## La2BiTe (R-3m, rhombohedral)
r2SCAN+rVV10 results
DOS-weighted average of E − E_F over occupied Bi 6p states: -2.37 eV
number of electrons in occupied 5s states per Te atom: 1.6
DOS-weighted average of E − E_F over occupied Te 5s states: -12.17 eV
number of electrons in occupied 5p states per Te atom: 4.4
DOS-weighted average of E − E_F over occupied Te 5p states: -3.96 eV

## La6AsP2Te3 (C2/m, monoclinic)
r2SCAN+rVV10 results
DOS-weighted average of E − E_F over occupied As 4p states: -2.53 eV
number of electrons in occupied 3p states per P atom: 3.8
DOS-weighted average of E − E_F over occupied P 3p states: -2.64 eV
number of electrons in occupied 5s states per Te atom: 1.6
DOS-weighted average of E − E_F over occupied Te 5s states: -11.82 eV
number of electrons in occupied 5p states per Te atom: 4.4

## Ag2MgAlTe4 (I-4, tetragonal)
r2SCAN+rVV10 results
DOS-weighted average of E − E_F over occupied Te 5p states: -2.19 eV

## Y6GaSe3S2 (C2/m)
r²SCAN results
DOS-weighted average of E − E_F over occupied Se 4p states: -4.86 eV
number of electrons in occupied 3p states per S atom: 4.7
DOS-weighted average of E − E_F over occupied S 3p states: -5.37 eV